Computed values

According to DFT-HSE06, Cs2CeB6O12 (R-3, No. 148) has a computed least direct gap of 4.11 eV.

According to DFT-HSE06, stannite CuZn2GaSe4 (I-42m, No. 121) has a computed least direct gap of 1.86 eV.

According to DFT-HSE06, SrCu2SiSe4 (Ama2) has a computed least direct gap of 2.53 eV.

According to DFT-HSE06, YInF6 (P21/m, No. 11) has a computed least direct gap of 7.19 eV.

According to DFT-HSE06, Ge5O6F8 (C2/m, No. 12) has a computed least direct gap of 4.71 eV.

At the DFT-HSE06 level, Sr(NH2)2 (I41/amd, No. 141) shows a computed least direct gap of 3.89 eV.

At the DFT-HSE06 level, vacancy-ordered double perovskite Cs2SnBr6 (Fm-3m) shows a computed least direct gap of 2.20 eV.

According to DFT-HSE06, CuGaSiSe4 (I-4, No. 82) has a computed least direct gap of 2.69 eV.

At the DFT-HSE06 level, La3CuSnS7 (P63, No. 173) shows a computed least direct gap of 2.90 eV and a computed band gap with spin-orbit coupling of 2.86 eV.

According to DFT-HSE06, CuThNSe (P4/nmm, No. 129) has a computed least direct gap of 2.26 eV.

According to r2SCAN+rVV10, Mg4ZnCl10 (R-3m, No. 166) has a computed least direct gap of 5.33 eV.

According to HSE06+D3, Cu3TaTe2Se2 (Cmm2, No. 35) has a computed least direct gap of 2.32 eV, a density of 7.06 g/cm³ and an energy above competing phases of 32 meV/atom.